Simulation summary

Calculations on a B atom occupying a N lattice site (B$_{\mathrm{N}}$) in Si$_2$CN$_4$ (silicon carbodiimide nitride) (Aea2) (on the 8b site with 1 C neighbours at a mean 1.21 Å) with DD-RSH-CAM yield a r$_{min}$(B–C), charge state q = +2 of 1.59 Å, a boron displacement from the lattice site in the +2 charge state of 1.22 Å, a r$_{min}$(B–C), charge state q = +1 of 1.48 Å, a boron displacement from the lattice site in the +1 charge state of 0.99 Å, a r$_{min}$(B–C), charge state q = 0 of 1.39 Å and a boron displacement from the lattice site in the 0 charge state of 0.09 Å.